Relaxed structures from a DFT study of interstitial Si near the interface of SiO2 on Si3N4

They can include metastable forms and reference structures, such as a clean host or a free molecule. Learned potentials proposed many of the starting structures, and made any amorphous part.

A periodic cell (H11N81O75Si98), relaxed in r2SCAN:
265
Lattice="11.3 0 0 0 11.3 0 0.0291 0.0511 25.4063" pbc="T T T"
O 6.308 10.143 0.063
Si 6.866 8.617 0.185
Si 3.214 9.763 0.233
N 1.799 6.489 0.28
O 10.477 10.596 0.322
O 8.982 5.931 0.375
N 10.726 7.884 0.4
Si 9.667 2.275 0.68
N 4.189 8.396 0.749
O 4.961 5.954 0.787
N 1.678 9.301 0.82
O 11.122 2.972 0.91
N 3.795 11.175 1.005
Si 1.174 2.019 1.057
Si 6.104 4.846 1.092
Si 5.533 10.942 1.202
N 8.336 3.127 1.26
Si 3.487 3.842 1.275
Si 10.022 6.644 1.389
N 6.302 1.069 1.539
O 2.579 2.551 1.651
N 5.094 3.542 1.693
N 9.294 0.905 1.847
N 6.637 7.98 1.784
Si 1.547 6.162 1.906
Si 10.631 11.142 1.881
Si 7.8 1.623 2.042
N 11.226 5.539 1.958
N 0.686 0.901 2.218
N 2.726 4.985 2.267
Si 5.042 8.45 2.314
N 7.111 5.313 2.428
Si 1.331 9.226 2.527
Si 5.546 2.179 2.654
N 5.227 10.092 2.723
Si 8.055 3.922 2.768
Si 3.775 11.051 2.801
Si 7.42 6.964 2.925
N 9.175 7.137 2.883
H 10.305 9.061 2.921
N 11.01 9.789 2.851
N 1.508 7.577 3.007
N 7.091 2.569 3.372
Si 11.011 4.654 3.412
N 4.323 1.296 3.521
H 3.673 6.92 3.466
N 2.413 10.219 3.461
N 0.908 3.466 3.706
N 9.518 3.897 3.688
N 4.441 7.548 3.657
Si 0.736 1.737 3.819
Si 2.414 4.284 3.792
H 9.741 1.832 4.106
N 10.521 1.326 4.489
Si 9.704 6.755 4.523
N 2.472 5.728 4.642
N 11.209 6.036 4.601
N 6.883 7.424 4.559
Si 1.387 6.968 4.659
N 2.014 1.19 4.853
N 3.478 3.572 4.931
Si 3.58 1.9 4.986
N 8.502 5.586 5.144
Si 5.294 7.282 5.125
Si 1.955 10.766 5.06
H 7.542 2.411 5.174
Si 9.104 4.035 5.412
N 0.424 10.497 5.717
Si 10.373 0.382 5.849
N 9.334 7.832 5.836
N 8.221 2.662 5.904
Si 3.343 5.054 5.887
Si 7.847 6.902 5.91
N 4.892 5.748 5.975
N 1.899 7.773 6.132
N 3.146 10.2 6.189
H 5.694 10.667 6.239
H 10.963 4.955 6.334
N 9.03 10.722 6.312
N 4.368 1.524 6.465
N 5.125 8.341 6.53
N 10.286 4.242 6.584
Si 3.405 8.575 6.744
Si 4.446 11.136 6.823
Si 9.4 9.124 6.905
N 2.251 5.252 7.247
N 10.826 0.893 7.404
N 6.206 3.637 7.407
Si 5.86 5.344 7.355
N 7.053 6.633 7.38
Si 0.486 10.723 7.424
Si 7.588 2.506 7.486
Si 4.826 2.625 7.744
Si 1.834 6.873 7.665
N 6.93 0.876 7.808
Si 6.389 8.215 7.846
N 7.794 9.206 7.785
Si 8.122 10.935 7.792
N 10.854 9.38 7.97
Si 10.313 3.795 8.2
N 1.714 0.287 8.295
N 0.636 3.168 8.299
N 3.196 7.729 8.262
N 8.977 2.739 8.532
N 3.346 3.114 8.467
Si 2.006 4.113 8.478
Si 0.564 1.525 8.572
N 4.361 10.899 8.558
N 4.963 5.583 8.789
N 0.597 7.072 8.867
Si 5.774 0.461 9.11
Si 0.329 8.704 9.318
N 8.909 11.251 9.305
N 5.339 2.054 9.359
Si 4.33 7.059 9.383
N 5.625 8.225 9.444
N 10.246 4.93 9.467
H 5.361 5.041 9.55
Si 2.804 10.989 9.468
Si 9.414 1.562 9.734
H 9.331 5.131 9.842
N 1.822 9.602 9.935
Si 3.812 2.404 9.958
N 1.737 4.963 9.963
Si 0.264 5.821 10.062
N 11.116 1.414 10.166
N 6.422 10.78 10.332
N 3.083 0.992 10.653
H 8.838 7.158 10.823
Si 5.821 9.237 10.83
Si 8.018 11.249 10.765
N 10.938 8.786 10.893
N 3.875 6.53 10.974
N 8.387 1.651 11.098
N 3.445 3.446 11.225
Si 2.904 5.066 11.192
Si 1.181 9.333 11.502
N 11.166 6.296 11.701
Si 9.971 7.583 11.662
Si 0.46 1.157 11.756
O 6.995 8.815 11.899
N 4.434 9.21 11.942
Si 2.707 2.087 12.138
Si 3.727 7.651 12.283
N 0.898 10.804 12.322
N 2.011 8.044 12.412
N 8.578 10.821 12.364
O 2.183 5.365 12.642
Si 8.883 1.231 12.669
Si 1.122 6.595 12.84
N 10.519 1.69 12.886
O 5.144 4.412 13.142
Si 7.326 9.927 13.075
N 9.466 8.018 13.242
N 5.979 11.093 13.203
Si 4.518 10.221 13.406
O 7.251 6.514 13.65
H 10.063 8.741 13.634
N 4.54 6.962 13.714
O 3.138 11.061 13.671
Si 4.243 3.172 13.842
O 7.881 1.667 13.877
Si 5.786 5.741 13.874
Si 1.54 10.746 13.901
Si 6.443 1.038 14.307
Si 11.255 1.928 14.384
O 0.715 6.798 14.415
Si 8.21 7.668 14.364
O 5.342 2.169 14.464
O 1.045 3.118 14.47
N 7.418 9.191 14.64
O 0.768 0.563 14.748
O 1.249 9.38 14.693
N 4.732 9.444 14.953
O 3.418 3.761 15.148
Si 4.362 7.808 15.209
O 6.129 5.087 15.328
Si 1.351 7.933 15.408
O 10.171 2.233 15.51
O 6.515 0.223 15.711
Si 6.213 9.916 15.742
Si 2.018 3.253 15.781
O 8.871 7.378 15.817
O 2.876 7.56 15.756
O 5.42 7.28 16.337
O 2.179 1.782 16.49
Si 6.108 5.858 16.739
O 1.295 4.297 16.8
O 0.66 8.072 16.859
O 10.187 5.549 16.971
Si 10.108 1.892 17.077
Si 9.03 6.636 17.246
O 8.602 1.414 17.27
O 6.022 9.687 17.361
O 11.195 0.781 17.479
O 7.536 6.026 17.486
O 1.831 10.41 17.496
Si 1.501 0.72 17.556
Si 11.248 4.569 17.682
O 5.178 4.972 17.678
O 10.458 3.191 17.958
Si 1.079 9.075 18.085
O 4.437 2.635 18.361
O 7.02 3.117 18.508
Si 7.747 1.678 18.597
O 9.433 7.484 18.587
Si 5.55 3.775 18.683
O 10.97 9.573 18.706
Si 5.691 10.582 18.685
O 6.666 0.539 18.756
O 4.235 11.286 18.812
O 2.091 1.315 18.947
O 0.332 5.205 19.096
Si 3.683 1.466 19.204
O 1.952 8.232 19.186
Si 9.819 8.774 19.513
O 8.799 1.515 19.801
O 8.441 9.577 19.755
O 5.907 9.72 20.046
O 5.582 4.513 20.117
O 3.775 6.502 20.219
Si 2.446 7.4 20.509
O 3.875 2.028 20.708
O 1.775 3.768 20.721
Si 0.657 4.95 20.652
Si 7.289 9.775 20.897
O 10.463 8.674 21.022
Si 4.776 5.535 21.074
O 1.303 6.384 21.102
Si 8.845 0.937 21.304
O 10.593 4.496 21.445
Si 3.074 3.184 21.509
O 10.152 11.313 21.537
O 7.569 11.242 21.58
O 2.871 8.458 21.671
O 5.793 6.423 21.944
O 3.928 4.484 21.983
O 7.288 8.602 22.007
Si 10.769 9.913 22.067
O 8.896 2.322 22.151
O 1.058 10.223 22.242
Si 9.988 3.457 22.567
O 2.608 2.395 22.811
Si 6.803 7.3 22.853
Si 2.152 9.221 22.893
O 11.245 2.581 23.054
O 8.088 6.39 23.259
O 10.121 9.473 23.474
Si 1.377 2.877 23.699
O 1.414 4.565 23.743
O 1.254 8.165 23.741
O 9.313 4.235 23.819
O 3.666 6.53 23.95
O 3.184 9.863 23.985
N 6.105 7.744 24.355
Si 8.318 5.328 24.474
Si 2.523 5.486 24.526
H 9.568 1.774 24.745
O 1.516 1.814 24.916
O 6.887 4.776 25.035
O 3.362 4.231 25.129
Si 4.678 7.167 25.092
Si 9.954 9.279 25.063
Si 1.076 8.012 25.335
O 8.439 8.866 25.303

A periodic cell (H11N81O75Si98, charge +1, net moment 1 μB), relaxed in r2SCAN:
265
Lattice="11.3 0 0 0 11.3 0 0.0291 0.0511 25.4063" pbc="T T T"
O 6.309 10.142 0.109
Si 6.871 8.62 0.223
N 1.805 6.482 0.317
Si 3.215 9.748 0.283
O 10.498 10.587 0.33
O 8.991 5.917 0.374
N 10.726 7.872 0.424
Si 9.655 2.26 0.687
O 4.981 5.938 0.793
N 4.189 8.38 0.791
O 11.105 2.959 0.941
N 1.679 9.281 0.862
Si 1.166 2.016 1.057
Si 6.119 4.821 1.083
N 3.787 11.161 1.06
Si 5.524 10.924 1.25
N 8.319 3.105 1.271
Si 3.489 3.834 1.298
Si 10.021 6.623 1.4
N 6.286 1.05 1.585
O 2.574 2.542 1.658
N 5.096 3.525 1.709
N 9.287 0.884 1.849
N 6.636 7.969 1.816
Si 1.544 6.142 1.937
Si 10.633 11.127 1.887
N 11.224 5.516 1.977
Si 7.791 1.603 2.059
N 0.688 0.887 2.222
N 2.732 4.972 2.31
Si 5.039 8.429 2.349
N 7.116 5.292 2.43
Si 1.321 9.199 2.561
Si 5.537 2.168 2.692
Si 8.051 3.901 2.78
N 5.221 10.068 2.772
Si 3.772 11.028 2.85
Si 7.413 6.936 2.938
N 9.168 7.104 2.9
H 10.291 9.054 2.949
N 11.001 9.777 2.869
N 1.497 7.549 3.056
N 7.089 2.555 3.395
Si 11.007 4.614 3.42
H 3.66 6.887 3.468
N 2.406 10.19 3.497
N 4.323 1.273 3.59
N 0.908 3.43 3.726
N 9.517 3.853 3.701
N 4.426 7.509 3.681
Si 0.731 1.703 3.828
Si 2.41 4.25 3.822
H 9.729 1.77 4.093
N 10.513 1.29 4.502
Si 9.689 6.704 4.53
N 11.193 5.986 4.624
N 6.866 7.374 4.581
N 2.444 5.673 4.712
Si 1.365 6.919 4.697
N 1.991 1.151 4.894
Si 3.556 1.87 5.049
N 3.475 3.534 4.961
Si 5.276 7.231 5.143
Si 1.931 10.725 5.082
H 7.504 2.41 5.155
N 8.486 5.531 5.15
Si 9.096 3.988 5.423
N 0.397 10.428 5.724
Si 10.356 0.317 5.839
N 9.313 7.768 5.849
N 8.163 2.647 5.912
Si 3.338 4.99 5.931
Si 7.828 6.838 5.922
N 4.88 5.699 6.012
N 1.877 7.691 6.195
N 3.093 10.145 6.239
H 5.615 10.686 6.211
H 10.962 4.898 6.333
N 9.004 10.664 6.3
N 5.098 8.297 6.549
N 4.246 1.522 6.605
N 10.277 4.201 6.607
Si 3.378 8.517 6.775
Si 9.365 9.063 6.9
Si 4.379 11.111 6.856
N 10.799 0.82 7.403
N 2.3 5.137 7.354
Si 5.836 5.285 7.391
N 7.037 6.567 7.398
Si 0.452 10.641 7.43
Si 7.531 2.464 7.481
N 6.137 3.564 7.502
Si 1.85 6.769 7.712
N 6.878 0.826 7.814
Si 6.364 8.147 7.846
N 7.755 9.15 7.768
Si 8.068 10.875 7.756
Si 4.765 2.569 7.93
N 10.833 9.279 7.966
Si 10.3 3.746 8.216
N 1.678 0.21 8.319
N 0.625 3.097 8.335
N 3.186 7.672 8.302
N 8.943 2.7 8.506
Si 0.529 1.449 8.568
Si 2.002 4.016 8.607
N 4.334 10.828 8.584
N 3.356 3.062 8.813
N 4.952 5.523 8.832
N 0.626 6.932 8.937
Si 5.754 0.379 9.13
Si 0.292 8.577 9.302
N 8.876 11.18 9.26
Si 4.316 6.995 9.409
Si 2.78 10.879 9.449
N 5.353 1.951 9.522
N 10.24 4.831 9.542
N 5.618 8.144 9.455
H 5.382 5.006 9.594
Si 9.343 1.502 9.671
H 9.326 4.989 9.94
N 1.771 9.523 9.956
N 11.031 1.309 10.138
N 1.714 4.79 10.133
Si 0.253 5.711 10.17
Si 3.896 2.341 10.275
N 6.419 10.667 10.302
N 3.1 0.836 10.706
Si 7.991 11.179 10.714
Si 5.799 9.155 10.821
N 10.879 8.647 10.857
N 8.303 1.598 11.022
N 3.835 6.489 11.003
H 8.76 7.021 10.994
Si 2.913 5.02 11.302
Si 1.105 9.192 11.493
Si 0.218 0.923 11.72
N 3.683 3.446 11.653
Si 9.931 7.513 11.737
N 11.137 6.223 11.81
O 6.926 8.747 11.948
N 4.366 9.174 11.881
Si 2.459 1.334 12.23
Si 3.698 7.62 12.294
N 8.514 10.8 12.329
N 0.649 10.594 12.365
N 1.977 8 12.455
Si 8.76 1.222 12.605
O 2.207 5.379 12.738
N 10.4 1.621 12.837
Si 1.099 6.563 12.932
O 5.513 4.686 12.972
Si 7.254 9.934 13.044
N 5.889 11.066 13.075
Si 4.392 3.539 13.317
N 9.518 8.162 13.279
Si 4.444 10.197 13.306
O 2.977 11.074 13.428
H 10.053 9.009 13.452
O 5.146 2.193 13.73
N 4.592 7.037 13.725
O 7.748 1.701 13.778
Si 5.94 5.941 13.914
O 7.393 6.707 13.856
Si 1.377 10.647 13.902
Si 6.265 1.113 14.069
Si 11.184 1.918 14.296
O 1.014 3.065 14.259
O 0.727 6.781 14.511
Si 8.324 7.914 14.496
O 3.412 3.79 14.627
O 0.671 0.531 14.697
N 7.388 9.379 14.67
O 1.337 9.344 14.776
N 4.631 9.533 14.904
Si 4.38 7.87 15.223
O 6.107 5.162 15.333
O 10.115 2.301 15.401
Si 2.094 3.277 15.472
Si 1.393 7.895 15.503
O 6.193 0.458 15.554
Si 6.105 10.114 15.684
O 2.927 7.515 15.801
O 9.05 7.718 15.925
O 2.305 1.827 16.236
O 5.51 7.4 16.311
O 1.38 4.313 16.535
Si 6.212 5.974 16.727
O 10.35 5.711 16.868
O 0.73 8.128 16.943
Si 10.135 1.994 16.983
O 8.648 1.488 17.243
Si 9.193 6.777 17.242
O 11.29 0.934 17.331
O 5.993 9.883 17.29
Si 1.597 0.855 17.401
O 7.694 6.137 17.353
Si 0.084 4.644 17.511
O 1.874 10.527 17.457
O 5.341 5.12 17.741
O 10.496 3.327 17.792
Si 1.139 9.207 18.116
O 4.573 2.761 18.335
Si 7.835 1.757 18.601
O 7.153 3.225 18.568
O 9.568 7.519 18.643
O 6.707 0.658 18.735
O 2.174 1.542 18.747
Si 5.68 3.888 18.721
O 11.016 9.689 18.721
Si 5.715 10.718 18.67
O 4.262 0.117 18.794
O 0.52 5.191 18.949
Si 3.743 1.619 19.138
O 2.033 8.386 19.211
Si 9.894 8.848 19.542
O 8.916 1.508 19.761
O 8.485 9.599 19.763
O 5.951 9.805 19.989
O 5.643 4.587 20.167
O 3.794 6.56 20.215
Si 0.694 4.994 20.549
Si 2.47 7.47 20.504
O 3.88 2.119 20.663
O 1.799 3.82 20.712
Si 7.314 9.831 20.881
O 1.289 6.449 21.001
O 10.536 8.74 21.04
Si 4.79 5.603 21.092
Si 8.895 0.982 21.291
O 10.614 4.542 21.326
Si 3.088 3.247 21.509
O 7.599 11.306 21.541
O 10.183 0.057 21.596
O 2.878 8.478 21.713
O 3.937 4.546 21.987
O 5.783 6.505 21.966
O 7.267 8.678 22.011
O 8.915 2.395 22.087
Si 10.8 9.956 22.119
O 1.083 10.264 22.323
Si 10.014 3.531 22.49
O 2.626 2.438 22.802
Si 6.803 7.369 22.87
Si 2.167 9.232 22.944
O 11.261 2.65 22.997
O 8.088 6.457 23.267
O 10.117 9.467 23.493
Si 1.381 2.914 23.681
O 9.334 4.307 23.742
O 1.426 4.599 23.746
O 1.262 8.165 23.774
O 3.671 6.544 23.979
O 3.201 9.857 24.039
Si 8.326 5.357 24.449
N 6.108 7.77 24.382
Si 2.532 5.497 24.55
H 9.571 1.793 24.735
O 1.492 1.851 24.903
O 6.907 4.774 25.022
Si 4.69 7.168 25.117
Si 9.959 9.27 25.083
O 3.358 4.236 25.155
O 8.444 8.872 25.345
Si 1.078 8.001 25.366

A periodic cell (H11N81O75Si98, charge +4), relaxed in r2SCAN:
265
Lattice="11.3 0 0 0 11.3 0 0.0291 0.0511 25.4063" pbc="T T T"
O 8.424 8.864 0
O 6.275 10.134 0.086
Si 6.878 8.627 0.205
Si 3.198 9.745 0.25
N 1.809 6.476 0.309
O 10.541 10.585 0.317
O 8.975 5.91 0.385
N 10.723 7.877 0.42
Si 9.661 2.256 0.641
O 4.976 5.956 0.808
N 4.173 8.375 0.768
N 1.687 9.261 0.872
Si 1.157 2.028 1.049
O 11.092 2.969 0.954
Si 6.102 4.818 1.058
N 3.771 11.152 1.066
N 8.311 3.084 1.224
Si 5.51 10.931 1.217
Si 3.479 3.834 1.296
Si 10.021 6.625 1.377
N 6.268 1.045 1.576
O 2.563 2.544 1.672
N 5.088 3.525 1.71
N 9.285 0.873 1.831
N 6.625 7.988 1.824
Si 1.551 6.146 1.927
Si 10.641 11.127 1.865
Si 7.786 1.59 2.017
N 11.224 5.536 1.978
N 0.681 0.897 2.226
N 2.731 4.976 2.319
Si 5.013 8.409 2.329
N 7.106 5.283 2.413
Si 1.318 9.196 2.566
Si 5.532 2.172 2.685
Si 8.043 3.886 2.714
N 5.177 10.063 2.733
Si 7.412 6.917 2.905
N 9.157 7.098 2.908
H 10.285 9.06 2.922
N 10.999 9.781 2.867
Si 3.744 11.057 2.858
N 1.508 7.552 3.062
N 7.097 2.547 3.362
Si 10.998 4.635 3.407
H 3.672 6.861 3.463
N 2.392 10.202 3.503
N 4.317 1.276 3.597
N 0.886 3.448 3.741
N 9.486 3.897 3.669
N 4.43 7.495 3.68
Si 0.713 1.718 3.819
Si 2.398 4.257 3.824
H 9.692 1.578 3.935
N 10.487 1.321 4.498
Si 9.7 6.75 4.532
N 11.187 6.006 4.632
N 6.878 7.282 4.591
N 2.437 5.677 4.725
Si 1.369 6.93 4.7
N 1.968 1.161 4.898
N 3.462 3.537 4.967
Si 3.538 1.875 5.056
H 7.459 2.384 5.099
Si 5.264 7.188 5.143
Si 1.912 10.734 5.089
N 8.534 5.543 5.247
Si 9.059 3.926 5.358
N 0.379 10.425 5.736
Si 10.335 0.312 5.808
N 8.092 2.642 5.875
Si 3.329 4.985 5.937
N 9.297 7.796 5.861
N 4.875 5.696 6.024
Si 7.835 6.86 5.976
H 5.621 10.681 6.143
H 10.941 4.892 6.233
N 1.874 7.701 6.205
N 3.09 10.154 6.234
N 8.988 10.671 6.304
N 5.102 8.278 6.543
N 4.225 1.52 6.612
N 10.234 4.23 6.552
Si 3.367 8.53 6.771
Si 4.4 11.113 6.82
Si 9.356 9.084 6.93
N 10.771 0.856 7.362
Si 7.46 2.481 7.445
N 2.333 5.157 7.376
Si 5.816 5.281 7.419
N 7.025 6.571 7.431
Si 0.407 10.661 7.442
N 6.07 3.557 7.513
Si 1.858 6.783 7.723
N 6.853 0.838 7.814
N 7.752 9.17 7.796
Si 8.061 10.905 7.765
Si 6.372 8.155 7.899
Si 4.701 2.555 7.973
N 10.806 9.299 8
N 0.583 3.195 8.203
Si 10.238 3.824 8.195
N 1.621 0.236 8.338
N 3.214 7.673 8.298
Si 0.512 1.539 8.465
N 8.871 2.786 8.453
N 4.351 10.796 8.536
Si 1.99 4.044 8.616
N 3.275 3.007 8.861
N 4.937 5.517 8.854
N 0.636 6.943 8.949
Si 5.74 0.374 9.135
Si 0.297 8.594 9.325
N 8.896 11.258 9.252
Si 4.319 6.989 9.448
Si 2.791 10.828 9.358
N 5.284 1.923 9.548
N 10.212 4.88 9.531
N 5.617 8.149 9.492
Si 9.258 1.609 9.627
H 5.361 4.991 9.614
N 1.818 9.474 9.898
N 10.977 1.605 10.044
H 9.306 5.036 9.952
N 1.681 4.76 10.161
Si 0.246 5.732 10.19
N 6.447 10.675 10.291
Si 3.835 2.305 10.353
N 3.103 0.707 10.669
Si 8.012 11.217 10.721
N 10.96 8.688 10.918
Si 5.82 9.177 10.856
N 8.277 1.659 11.011
N 3.837 6.46 11.026
H 8.81 7.114 10.978
Si 2.911 4.975 11.338
Si 1.245 9.118 11.484
Si 0.206 1.738 11.602
N 3.662 3.409 11.694
N 11.139 6.232 11.826
Si 9.964 7.558 11.774
N 4.372 9.192 11.919
Si 2.163 0.58 12.026
O 6.971 8.786 11.956
Si 3.748 7.593 12.333
N 8.56 10.867 12.334
N 1.1 10.572 12.356
N 2.027 7.921 12.457
Si 8.742 1.298 12.596
N 10.372 1.842 12.827
O 2.187 5.313 12.764
O 5.52 4.681 12.983
Si 1.118 6.525 12.958
Si 7.32 9.956 13.07
N 5.95 11.081 13.077
Si 4.405 3.534 13.334
N 9.528 8.194 13.308
Si 4.513 10.231 13.336
O 3.06 0.028 13.497
H 10.095 9.002 13.546
O 5.136 2.163 13.697
N 4.633 7.034 13.741
O 7.758 1.751 13.79
O 7.417 6.71 13.85
Si 5.977 5.923 13.933
Si 1.455 10.625 14.028
Si 6.282 1.134 14.087
O 1.11 2.918 14.213
Si 11.172 1.907 14.342
O 0.761 6.777 14.53
Si 8.333 7.907 14.53
O 0.506 0.423 14.656
O 3.436 3.75 14.655
N 7.412 9.389 14.689
O 1.506 9.299 14.82
N 4.638 9.548 14.911
Si 4.425 7.865 15.244
O 6.141 5.147 15.345
O 10.137 2.331 15.442
Si 2.128 3.2 15.487
O 6.21 0.469 15.562
Si 1.46 7.834 15.559
Si 6.129 10.127 15.712
O 2.992 7.452 15.844
O 9.068 7.693 15.943
O 2.297 1.724 16.21
O 5.586 7.411 16.293
O 1.358 4.223 16.51
Si 6.244 5.964 16.743
O 10.379 5.683 16.872
Si 10.131 1.979 17.03
O 0.753 8.104 16.958
O 8.639 1.472 17.242
O 11.288 0.909 17.332
Si 9.218 6.744 17.26
O 5.988 9.886 17.303
Si 1.593 0.822 17.44
O 7.723 6.101 17.367
Si 0.095 4.605 17.527
O 1.872 10.501 17.477
O 5.335 5.139 17.745
O 10.494 3.305 17.844
Si 1.138 9.185 18.145
O 4.55 2.773 18.326
O 7.136 3.225 18.537
Si 7.816 1.759 18.597
O 6.691 0.66 18.744
Si 5.668 3.89 18.713
O 9.587 7.488 18.657
O 11.009 9.669 18.723
Si 5.698 10.721 18.686
O 4.245 0.119 18.787
O 2.165 1.554 18.754
O 0.57 5.166 18.945
Si 3.74 1.624 19.141
O 2.035 8.368 19.228
Si 9.885 8.829 19.545
O 8.901 1.521 19.757
O 8.472 9.577 19.758
O 5.934 9.803 19.998
O 5.642 4.57 20.169
O 3.801 6.546 20.23
Si 2.476 7.45 20.513
Si 0.707 4.978 20.552
O 3.892 2.11 20.668
O 1.803 3.801 20.741
Si 7.305 9.831 20.874
O 1.293 6.434 21.015
O 10.527 8.735 21.045
Si 4.794 5.582 21.096
Si 8.88 0.987 21.281
O 10.617 4.534 21.322
Si 3.103 3.231 21.52
O 7.593 11.302 21.537
O 10.172 0.065 21.589
O 2.882 8.47 21.718
O 3.946 4.533 22.008
O 5.789 6.481 21.982
O 7.26 8.684 22.019
O 8.902 2.394 22.092
Si 10.785 9.964 22.101
O 1.068 10.271 22.32
Si 10.009 3.524 22.476
O 2.639 2.421 22.817
Si 6.811 7.365 22.847
Si 2.155 9.241 22.918
O 11.249 2.635 22.999
O 8.1 6.473 23.284
O 10.099 9.471 23.485
Si 1.375 2.894 23.662
O 9.339 4.298 23.75
O 1.419 4.58 23.755
O 1.261 8.176 23.77
O 3.669 6.535 23.968
O 3.186 9.874 24.027
Si 8.328 5.35 24.435
N 6.12 7.758 24.388
Si 2.53 5.481 24.53
H 9.601 1.761 24.702
O 1.482 1.845 24.908
O 6.898 4.779 25.015
Si 4.69 7.15 25.09
Si 9.963 9.28 25.065
O 3.37 4.241 25.16
Si 1.072 7.983 25.346
